Calculated properties

DFT-r2SCAN gives LaHfP$_{2}$ (space group No. 166) an elastic stiffness C11 of 187 GPa, an elastic stiffness C12 of 52.8 GPa, an elastic stiffness C13 of 78.9 GPa, an elastic stiffness C33 of 184 GPa, an elastic stiffness C44 of 90.4 GPa and an elastic stiffness C14 of 30.5 GPa. DFT-r2SCAN predicts that K3VO3S (space group P21/m) has an elastic stiffness C11 of 28.1 GPa, an elastic stiffness C12 of 10.0 GPa, an elastic stiffness C13 of 17.2 GPa, an elastic stiffness C22 of 57.9 GPa, an elastic stiffness C23 of 21.3 GPa and an elastic stiffness C33 of 60.6 GPa. DFT-r2SCAN gives PrY$_{3}$S$_{6}$ (space group No. 11) an elastic stiffness C46 of -0.1 GPa. DFT-r2SCAN gives ussingite (Na$_{2}$AlSi$_{3}$O$_{8}$(OH)) an elastic stiffness C11 of 125 GPa, an elastic stiffness C12 of 34.2 GPa, an elastic stiffness C13 of 31.8 GPa, an elastic stiffness C22 of 97.7 GPa, an elastic stiffness C23 of 34.7 GPa and an elastic stiffness C33 of 77.3 GPa. DFT-r2SCAN gives ScHfSi$_{2}$ (space group No. 38) an elastic stiffness C44 of 75.3 GPa, an elastic stiffness C55 of 57.5 GPa and an elastic stiffness C66 of 146 GPa. DFT-r2SCAN gives NbW$_{4}$Mo$_{3}$ (space group No. 47) an elastic stiffness C11 of 499 GPa, an elastic stiffness C12 of 174 GPa, an elastic stiffness C13 of 174 GPa, an elastic stiffness C22 of 455 GPa, an elastic stiffness C23 of 220 GPa and an elastic stiffness C33 of 450 GPa. DFT-r2SCAN gives Cd5ZnO6 (space group C2/m) an elastic stiffness C46 of -3.4 GPa. DFT-r2SCAN gives Sc$_{3}$CSe (space group No. 63) an elastic stiffness C44 of 71.5 GPa, an elastic stiffness C55 of 78.7 GPa and an elastic stiffness C66 of 82.9 GPa. DFT-r2SCAN gives Rh$_{2}$B (space group No. 62) an elastic stiffness C11 of 371 GPa, an elastic stiffness C12 of 214 GPa, an elastic stiffness C13 of 236 GPa, an elastic stiffness C22 of 307 GPa, an elastic stiffness C23 of 176 GPa and an elastic stiffness C33 of 237 GPa. r2SCAN+rVV10 gives C$_{12}$H$_{11}$N$_{5}$O (space group No. 4) an elastic stiffness C11 of 33.6 GPa, an elastic stiffness C12 of 6.2 GPa, an elastic stiffness C13 of 14.0 GPa, an elastic stiffness C22 of 42.6 GPa, an elastic stiffness C23 of 5.7 GPa and an elastic stiffness C33 of 17.7 GPa. r2SCAN+rVV10 predicts that C$_{20}$H$_{10}$F$_{2}$N$_{2}$O$_{2}$ (space group No. 2) has an elastic stiffness C24 of -12.3 GPa, an elastic stiffness C25 of 5.7 GPa, an elastic stiffness C26 of -1.8 GPa, an elastic stiffness C34 of -4.6 GPa, an elastic stiffness C35 of 3.1 GPa and an elastic stiffness C36 of -0.2 GPa. DFT-r2SCAN gives BaZnAsO (space group No. 164) an elastic stiffness C11 of 106 GPa, an elastic stiffness C12 of 55.3 GPa, an elastic stiffness C13 of 36.4 GPa, an elastic stiffness C33 of 113 GPa, an elastic stiffness C44 of 27.3 GPa and an elastic stiffness C14 of -6.0 GPa. DFT-r2SCAN gives Fe2CoSn (space group F-43m) an elastic stiffness C11 of 188 GPa, an elastic stiffness C12 of 137 GPa and an elastic stiffness C44 of 105 GPa. DFT-r2SCAN gives Sc2Hf2Co3 (space group R-3m) an elastic stiffness C11 of 168 GPa, an elastic stiffness C12 of 61.5 GPa, an elastic stiffness C13 of 75.8 GPa, an elastic stiffness C33 of 186 GPa, an elastic stiffness C44 of 75.5 GPa and an elastic stiffness C14 of 20.5 GPa. r2SCAN+U gives CoTi(PO$_{4}$)$_{2}$ (space group No. 2) an elastic stiffness C11 of 131 GPa, an elastic stiffness C12 of 6.7 GPa, an elastic stiffness C13 of 51.8 GPa, an elastic stiffness C22 of 139 GPa, an elastic stiffness C23 of 6.4 GPa and an elastic stiffness C33 of 149 GPa. DFT-r2SCAN predicts that Ti$_{4}$GaSn (space group No. 12) has an elastic stiffness C11 of 202 GPa, an elastic stiffness C12 of 101 GPa, an elastic stiffness C13 of 66.4 GPa, an elastic stiffness C22 of 169 GPa, an elastic stiffness C23 of 103 GPa and an elastic stiffness C33 of 210 GPa.